Computed values

Compound & Symmetry & Case & Method & Remark & Result & experiment \\
\hline
CaAgGaSe2S & P1 & - & PET-OMat-S (machine-learned potential) & without LO-TO splitting & highest phonon wavenumber at q = 0 (without LO–TO splitting) 334 cm⁻¹ & - \\
half-Heusler LiZnAs & F$\bar{4}$3m, #216 & - & DFT-LDA & - & Poisson's ratio (Hill) 0.211; speed of sound (longitudinal, polycrystalline) 5.098 km s⁻¹; transverse sound velocity v$_t$ of the polycrystalline aggregate 3.086 km s⁻¹; elastic Debye temperature θ$_D$ 400.1 K & - \\
scheelite-type CaMoO4 & I41/a & - & HSE06+BSE & - & E$_B$ of the lowest-lying direct exciton 1.371 eV; lowest bright exciton energy 3.811 eV; index of refraction at 589 nm (excitons included) 2.108 & refractive index = 1.97 \\
In5 P1 Sb4 & R3m, #160 & +3% biaxial strain in the (0001) plane & BEEF-vdW & - & cell volume per atom 36.8 A^3/atom & - \\
Na2 Pb2 Se3 & C2/m, #12 & - & r2SCAN meta-GGA & - & mean distance d$_{avg}$ of the 6 nearest atoms from the Na site 3.111 Å & - \\
Co1 Hf2 V3 & R$\bar{3}$m, #166 & +2% uniaxial strain along [11-20], other dimensions held & HSEsol & - & density of electronic states g(E) within roughly 0.2 eV on either side of the Fermi level 0.304 states/eV per atom; energy relative to the unstrained structure 4.948 meV atom⁻¹; tension-positive uniaxial stress 5.307 GPa & - \\
Au1 La1 O1 S1 & Cmme, #67 & - & MACE-MPA-0 (machine-learned potential) & - & lowest q = 0 optical phonon frequency ν$_{opt}$ (minus sign if imaginary) 41.15 cm⁻¹ & - \\
Sb3 Se1 Te2 Y6 & C2/m, #12 & - & LAK & - & density of electronic states g(E) within roughly 0.4 eV on either side of the Fermi level 0.382 states/eV per atom & - \\
YVS4 & P-1 & - & HSE06+D3 & - & calculated bandgap 2.34 eV & - \\
Mg2YSbO6 & R-3 & - & DFT (PBEsol) & - & formation energy -2.56 eV/atom & - \\
Pt2 Sc1 Zn3 & P6/mmm, #191 & - & HSE06 hybrid DFT & - & lowest q = 0 optical phonon frequency ν$_{opt}$ (minus sign if imaginary) 40.21 cm⁻¹ & - \\
Al4 As4 In1 P1 & Cm, #8 & - & HSE06 hybrid DFT & - & average distance from Al to its 4 nearest neighbors 2.450 Å & - \\
As4 Ga5 In1 N1 P1 & Pmm2, #25 & - & MACE-MPA-0 (machine-learned potential) & without LO-TO splitting & highest phonon wavenumber at q = 0 (without LO–TO splitting) 479 cm⁻¹ & - \\
Cd1 Cu2 Mg1 & Fm$\bar{3}$m, #225 & - & MACE-MPA-0 (machine-learned potential) & - & formation energy -0.04 eV/atom & - \\
Al1 O8 Sc1 Ta2 & Imm2, #44 & - & HSE06 hybrid DFT & - & calculated lowest direct bandgap 4.462 eV; directionally averaged hole effective mass (harmonic mean) 1.942 mₑ; G$_H$ 114.8 GPa; VRH Young's modulus 294.3 GPa; Poisson's ratio (Hill) 0.282; speed of sound (longitudinal, polycrystalline) 7.329 km s⁻¹ & - \\
Hf3Ta3Sn2 & R32 & - & DFT (PBEsol) & - & formation energy -0.13 eV/atom & - \\